Calculated properties

- MgTa2S4 (Pnnm): r²SCAN density 6.82 g/cm³, cohesive energy 5.59 eV/atom
- NaHgSb (P63/mmc): r²SCAN net moment 0.00 μB per atom
- BaGa2Se4 (Cccm): r²SCAN density 4.78 g/cm³, energy above competing phases -37 meV/atom, cohesive energy 3.83 eV/atom [lab value: density = 4.78 g/cm³ (SrAl2Se4 type, directly measured density)]
- SrIrSn3 (I4mm): GGA-PBE net moment 0.00 μB per atom
- OH2I3Cl (P21): r2SCAN+D4 net moment 0.00 μB per atom
- BaHg2CoO5 (I4/mcm): r²SCAN net moment 0.00 μB per atom
- Hf2BSe MAX phase: r²SCAN net moment 0.00 μB per atom
- Os2Ir3Be4 (I4/mmm): r²SCAN energy of formation -0.45 eV per atom